According to DFT (r2SCAN), the (001) KCuO surface [I4/mmm] has a surface energy σ of 0.34 J/m².
According to DFT (r2SCAN), the (001) NaNi$_3$O$_6$ surface [C2/m] has a surface energy σ of 0.50 J/m².
At the DFT (r2SCAN) level, the (-221) surface of MnFe4Ga [P-1] shows a surface energy σ of 2.05 J/m².
At the r2SCAN+rVV10 level, the (211) BaCd surface [Pm$\bar{3}$m] (remark: perhaps lowered by a distortion) shows a surface energy σ of 0.61 J/m².